formula & system & method & remark & result \\
\hline
the reaction Zn(C2H5)2* → Zn(C2H5)* + C2H5* on Mo(110) precovered with 2.3 (Cp) per nm² & 1.75 nm² cell & rev-vdW-DF2 & this method missed its lab check on clean surfaces' barriers; no saddle was found on the path & energy of the proposed path's top above the adsorbed reactant 0.09 eV; energy of the proposed path's top relative to the gas-phase reactant -1.42 eV \\
reaction AlH3(N(CH3)3)* → AlH3* + N(CH3)3* on Al-terminated θ-CuAl2(001) precovered with 2.2 hfac per nm² & 1.83 nm² cell, hfac: hexafluoroacetylacetonate & rev-vdW-DF2 & this method missed its lab check on clean surfaces' barriers; the surface itself rearranges; the layer rearranges into a lower form than its reference; the layer has a lower arrangement that the search missed; counts from the reactant's rearranged layer; the search may have missed a lower arrangement of the layer; no saddle, and the path may rise further & energy of the proposed path's top above the adsorbed reactant 0.94 eV \\
reaction Al(CH3)2Cl* → Al(CH3)2* + Cl* on Al-terminated γ-TiAl(110) precovered with 3.7 CH3CH(CH3)O per nm² & supercell area of 1.37 nm² & r2SCAN+rVV10//rev-vdW-DF2 & the same calculation in rev-vdW-DF2 missed its lab check on clean surfaces' barriers; an adsorbed state may be short-lived; the layer rearranges into a higher form than its reference, and a lower one may exist; the search may have missed a lower arrangement of the layer; no saddle, as the path falls straight to the products; the slab's lower magnetic state isn't used & energy of the proposed path's top above the adsorbed reactant 0.04 eV \\
Al(CH3)F* fragmentation step giving AlF* + CH3* on an Rh(100) slab & - & optB88-vdW//rev-vdW-DF2 & the same calculation in rev-vdW-DF2 missed its lab check; no saddle was found on the path & energy of the proposed path's top above the adsorbed reactant 0.00 eV \\
reaction Ni(tmeda)Cl* → NiCl* + tmeda* on Al-terminated NiAl(100) & tmeda: tetramethylethylenediamine & optB88-vdW//rev-vdW-DF2 & the same calculation in rev-vdW-DF2 missed its lab check; no saddle was found on the path & energy of the proposed path's top above the adsorbed reactant 0.50 eV \\
the reaction Ru(CO)4* → Ru(CO)3* + CO* on Ru/Si-terminated CsCl-type RuSi(110) precovered with 6.2 CH3 per nm² & 0.97 nm² cell & optB88-vdW//rev-vdW-DF2 & the same calculation in rev-vdW-DF2 missed its lab check on clean surfaces' barriers; the surface itself rearranges; an adsorbed state may be short-lived; the layer rearranges into a higher form than its reference, and a lower one may exist; no saddle, as the path falls straight to the products; the top lies below the separated reactants or products & energy of the proposed path's top above the adsorbed reactant -0.10 eV \\
the reaction Mo((CH3)3CN)2(N(CH3)2)2* → Mo((CH3)3CN)2(N(CH3)2)* + N(CH3)2* on Si-terminated Mo5Si3(110) & - & rev-vdW-DF2 & this method missed its lab check; the barrier may be far too high, as the top wasn't joined to the reactant; no saddle, as the path falls straight to the products & energy of the proposed path's top above the adsorbed reactant 0.38 eV; energy of the proposed path's top relative to the gas-phase reactant -1.90 eV \\
Hf(HF)NF3* formation from Hf(NH)F4* on Hf/N-terminated HfN(100) & - & rev-vdW-DF2 & this method missed its lab check; no saddle, and the path may rise further & energy of the proposed path's top above the adsorbed reactant 3.46 eV \\
Zn(C2H5)2* fragmentation step giving Zn(C2H5)* + C2H5* on an Ni(111) slab & - & rev-vdW-DF2 & this method missed its lab check; it probably has a faster way to split; no saddle, as the path falls straight to the products & energy of the proposed path's top above the adsorbed reactant 0.04 eV; energy of the proposed path's top relative to the gas-phase reactant -1.11 eV \\
Ni(PF3)3(ads) → Ni(PF3)2(ads) + PF3(ads) on Ni2Al3(10-11) with Al termination & - & RPBE//rev-vdW-DF2 & no saddle was found on the path & energy of the proposed path's top above the adsorbed reactant 0.20 eV \\
elementary reaction Co(acac)3(ads) → Co(acac)2(ads) + acac(ads) on the Co(0001) surface & acac: acetylacetonate & RPBE//rev-vdW-DF2 & close to its periodic image, so may depend on the cell's size; it probably has a faster way to split; no saddle, and the path may rise further; the reactant is unbound in this method, so this means little & energy of the proposed path's top above the adsorbed reactant 0.15 eV \\
the reaction TaCl5* → TaCl4* + Cl* on Al-terminated Al3Ta(110) precovered with 5.0 C2H5 per nm² & 1.4 nm² cell & r2SCAN+rVV10//rev-vdW-DF2 & the same calculation in rev-vdW-DF2 missed its lab check on clean surfaces' barriers; the layer rearranges into a higher form than its reference, and a lower one may exist; no saddle was found on the path & energy of the proposed path's top above the adsorbed reactant 0.76 eV; energy of the proposed path's top relative to the gas-phase reactant 0.31 eV \\
elementary step Ru(C2H4)Cl(CO)3* → RuCl(CO)3* + C2H4* on RuAl(110) with mixed Al/Ru termination & - & r2SCAN+rVV10//rev-vdW-DF2 & the same calculation in rev-vdW-DF2 missed its lab check; a ligand is bound by another atom than usual; no saddle was found on the path; the slab's lower magnetic state isn't used & energy of the proposed path's top above the adsorbed reactant 1.26 eV \\
MoF6* → MoF5* + F* on Mo-precovered, Si-terminated Mo3Si(110) (17.7 Mo/nm²) & supercell area of 1.35 nm² & RPBE//rev-vdW-DF2 & it may split as it lands; no saddle, as the path falls straight to the products & energy of the proposed path's top above the adsorbed reactant 0.02 eV \\
the reaction Si2Cl6* → 2 SiCl3* on Si-terminated CoSi2(111) precovered with 5.4 CH2CHCH2 per nm² & 1.12 nm² cell & r2SCAN+rVV10//rev-vdW-DF2 & the same calculation in rev-vdW-DF2 missed its lab check on clean surfaces' barriers; the surface itself rearranges; no saddle, and the path may rise further & energy of the proposed path's top above the adsorbed reactant 2.69 eV; energy of the proposed path's top relative to the gas-phase reactant 2.06 eV \\
surface step Mo(PF3)2* → Mo(PF3)* + PF3* on molybdenum/silicon-terminated tetragonal MoSi2(110) & - & rev-vdW-DF2 & this method missed its lab check; a ligand is bound by another atom than usual; no saddle was found on the path & energy of the proposed path's top above the adsorbed reactant 0.13 eV \\